Relaxed structures from a DFT study of C on O's site next to Mg on Ga's site in Ga2O3 (C2/m); on the O site with 3 Ga at a mean 1.91 Å and the Ga site with 6 O at a mean 2.00 Å

They can include metastable forms, forms that only their symmetry keeps from distorting, and reference structures, such as a clean host or a free molecule. Many lattices were held, and may come from another functional. Learned potentials proposed many of the starting structures, and made any amorphous part.

A supercell with the defect (1 C, 67 Ga, 1 Mg and 101 O atoms, net moment 1 μB), relaxed in HSE06:
170
Lattice="-3.3507 -4.5598 -11.2842 -1.3888 -12.1593 5.641 -10.8679 6.0797 -5.6454" pbc="T T T"
Ga -13.564 -1.516 -15.266
Ga -13.541 1.509 -15.261
O -13.055 -4.564 -13.498
O -13.063 -1.525 -13.506
O -13.064 1.514 -13.498
Ga -10.191 -3.034 -12.949
Ga -10.169 0.025 -12.946
O -9.191 -4.553 -12.677
O -9.2 -1.514 -12.655
Ga -13.406 -6.081 -12.341
Ga -13.41 -3.043 -12.344
Ga -13.379 -0.015 -12.336
O -11.532 -6.096 -11.658
O -11.533 -3.03 -11.663
O -11.513 0.007 -11.654
O -5.381 -4.544 -11.526
O -7.426 -6.1 -11.029
O -13.597 -7.615 -10.919
O -13.578 -4.561 -10.93
O -7.416 -3.075 -10.877
O -13.566 -1.521 -10.923
Ga -5.517 -2.876 -10.436
Ga -5.608 -6.205 -10.261
Ga -11.671 1.524 -10.25
Ga -11.689 -10.629 -10.225
Ga -11.698 -7.597 -10.224
Ga -11.704 -4.551 -10.243
Ga -11.682 -1.521 -10.237
O -9.807 -4.541 -9.993
O -9.778 -7.595 -9.933
O -9.772 -1.521 -9.925
O -9.773 1.513 -9.909
O -3.732 -6.062 -9.843
Ga -8.788 -6.074 -9.716
Ga -8.767 -9.111 -9.605
Ga -8.799 -3.05 -9.595
Ga -8.78 -0.006 -9.624
O -12.026 -12.149 -9.074
O -12.04 -9.115 -9.075
O -5.873 -7.692 -9.084
O -12.054 -6.065 -9.09
O -12.028 -3.033 -9.078
O -5.877 -1.525 -9.122
O -12.032 0.007 -9.092
O -12.017 3.043 -9.092
O -6.46 -5.113 -8.591
C -7.739 -5.582 -8.175
O -8.337 -12.144 -7.861
O -8.266 -9.151 -7.872
O -8.311 0.036 -7.853
O -8.299 -2.919 -7.846
Ga -5.444 -10.645 -7.312
Ga -11.536 -9.077 -7.31
Ga -5.446 -7.623 -7.292
Ga -11.566 -6.065 -7.317
Ga -11.536 -3.043 -7.312
Ga -5.463 -1.536 -7.329
Ga -11.572 0 -7.321
Ga -11.561 3.032 -7.323
O -10.566 -7.555 -7.081
O -10.531 -4.562 -7.06
Ga -5.405 -4.613 -7.085
O -4.462 -3.069 -7.091
O -4.441 -12.156 -7.022
O -10.575 -10.618 -7.014
O -4.443 -9.138 -7.023
O -4.407 -6.12 -6.995
O -10.579 -1.507 -7.017
O -10.582 1.516 -7.022
O -10.607 4.559 -6.974
Ga -8.695 -13.636 -6.723
Ga -8.656 -10.599 -6.708
Ga -8.594 -4.521 -6.679
Ga -2.522 -3.045 -6.696
Ga -8.662 -1.474 -6.677
Ga -8.672 1.536 -6.688
Mg -8.645 -7.636 -6.595
O -6.771 -13.635 -6.08
O -6.762 -10.648 -6.001
O -12.893 -9.112 -6.016
O -12.904 -6.073 -6.008
O -6.758 -1.491 -5.996
O -6.78 1.543 -5.998
O -6.708 -7.575 -5.949
O -6.703 -4.494 -5.822
O -8.827 -12.181 -5.283
O -8.804 -6.016 -5.268
O -2.705 -4.543 -5.29
O -8.816 -3.02 -5.277
O -2.695 -1.519 -5.298
O -8.826 0.014 -5.282
O -8.86 3.06 -5.265
O -8.809 -9.189 -5.233
Ga -6.95 -12.098 -4.595
Ga -6.937 -9.09 -4.591
Ga -13.05 -7.6 -4.607
Ga -6.925 0.015 -4.602
Ga -6.951 3.052 -4.586
Ga -6.952 -6.064 -4.544
Ga -6.933 -3.026 -4.53
O -5.037 -12.165 -4.279
O -5.023 -9.118 -4.254
O -11.139 -7.602 -4.282
O -11.16 -4.564 -4.278
O -11.149 -1.53 -4.279
O -5.016 0.021 -4.263
O -11.159 1.504 -4.287
O -5.095 -15.221 -4.228
O -5.019 -6.062 -4.236
O -5 -3.013 -4.25
Ga -4.063 -13.688 -3.979
Ga -4.046 -10.643 -3.982
Ga -10.158 -9.133 -3.979
Ga -4.042 -7.592 -3.983
Ga -10.148 -6.076 -3.998
Ga -4.027 -4.546 -3.971
Ga -10.161 -3.051 -3.995
Ga -4.017 -1.493 -3.99
Ga -10.166 -0.007 -3.984
O -7.265 -10.624 -3.419
O -7.299 -7.591 -3.406
O -7.304 -4.542 -3.367
O -7.285 -1.496 -3.429
O -7.282 1.528 -3.44
O -3.6 -13.689 -2.212
O -3.599 -10.651 -2.205
O -9.739 -9.105 -2.194
O -3.585 -7.6 -2.206
O -9.751 -6.079 -2.201
O -3.562 -4.563 -2.205
O -9.743 -3.049 -2.209
O -3.529 -1.495 -2.227
O -3.578 1.527 -2.182
Ga -6.834 -1.514 -1.656
Ga -6.82 -10.643 -1.646
Ga -6.829 -7.601 -1.64
Ga -6.823 -4.557 -1.614
O -5.85 -12.18 -1.383
O -5.838 -9.12 -1.353
O -5.838 -6.082 -1.357
O -5.83 -3.028 -1.38
O -11.998 -4.563 -1.339
Ga -3.922 -9.122 -1.056
Ga -3.918 -3.044 -1.088
Ga -3.942 -0.004 -1.052
Ga -3.936 -12.166 -1.05
Ga -10.068 -7.593 -1.042
Ga -3.933 -6.085 -1.046
Ga -10.065 -4.561 -1.049
O -2.025 -9.132 -0.381
O -8.179 -7.593 -0.353
O -2.036 -6.094 -0.371
O -2.029 -3.062 -0.378
O -8.186 -4.562 -0.349
O -4.092 -10.644 0.366
O -4.089 -7.608 0.357
O -10.249 -6.082 0.373
O -4.093 -4.569 0.351
Ga -2.197 -10.657 1.033
Ga -2.19 -7.623 1.022
Ga -2.207 -4.623 1.04
O -6.42 -9.107 1.388
O -6.427 -6.064 1.359
Ga -5.435 -7.577 1.647
Ga -5.421 -10.619 1.672
O -2.543 -12.167 2.222
O -2.545 -9.135 2.178
O -2.533 -6.127 2.197
Ga -2.053 -9.108 3.926
Ga -2.104 -12.167 4.003
